formula & symmetry & case & experiment & theory & formation energy [eV per atom] \\
\hline
YFeGa & Imma & - & - & r2SCAN & -0.33 \\
MgAl5O7N & R3m & - & - & r2SCAN & -3.01 \\
CaFe2O4 & Fd-3m & - & CaFe2O4 (Pnma): formation enthalpy -1476.5 kJ/mol, or -2.1862 eV/atom (298 K) & r2SCAN+U & -2.11 \\
Ba3Sr3Sb2N2 & P63/mmc & - & - & r2SCAN & -1.10 \\
Ca$_3$Zn$_2$Sn$_3$ & Cmcm, no. 63 & - & - & r2SCAN & -0.59 \\
CeCuAsH & P-3m1 & - & - & r2SCAN & -0.93 \\
Ba$_7$CdAl$_{16}$O$_{32}$ & P1, no. 1 & NM calculation & - & r2SCAN0 & -3.29 \\
Ca$_2$Fe$_2$O$_7$ & Fd$\bar{3}$m, no. 227 & - & - & r2SCAN+U & -1.88 \\